DFT results

With TM, we obtain for cobalt substituting for copper (CoCu) in La2Cu2O5 (space group Pbam) (1 in 8) a density of states within about 0.4 eV of the Fermi level of 0.214 states/eV per atom, a spin polarisation near the Fermi level of -17.68 %, a net spin moment of the cell of 0.138 μB and a largest spin moment on one atom of 0.741 μB.

With HISS, we obtain for TaTi5In2 (space group I4/mmm) a density of states within about 0.4 eV of the Fermi level of 0.654 states/eV per atom and an energy of mixing from Ti3In and Ta3In in the P4/mmm structure of -30.39 meV/atom.

Calculations on a neutral lanthanum vacancy (VLa) in LaSc2Zn (space group P4/mmm) (32-atom cell) with HSE06 yield a density of states within about 0.4 eV of the Fermi level of 0.892 states/eV per atom.

Calculations on CaY2Ag6 (space group P6/mmm) with r2SCAN-L yield a density of states within about 0.4 eV of the Fermi level of 0.599 states/eV per atom.

With r2SCAN, we obtain for a substitutional ruthenium dopant (RuAg) in face-centered cubic Ag (1 in 27) (remark: doubtful) a density of states within about 0.4 eV of the Fermi level of 0.359 states/eV per atom.

Calculations on tantalum substituting for niobium (Ta_Nb) in TiNb2V2B6 (space group Cmmm) (1 in 8) with r2SCAN yield a density of states within about 0.4 eV of the Fermi level of 0.246 states/eV per atom.

With r2SCAN, we obtain for nitrogen substituting for carbon (NC) (site 3 of 3) in TaNbW2C3 (space group R3m) (1 in 12) a density of states within about 0.4 eV of the Fermi level of 0.438 states/eV per atom.

Calculations on gallium substituting for cobalt (GaCo) in Fe6CoGe (space group P4/mmm) (1 in 4) with r2SCAN yield a density of states within about 0.4 eV of the Fermi level of 0.573 states/eV per atom, a spin polarisation near the Fermi level of -42.45 %, a net spin moment of the cell of 68.4 μB and a largest spin moment on one atom of 2.826 μB.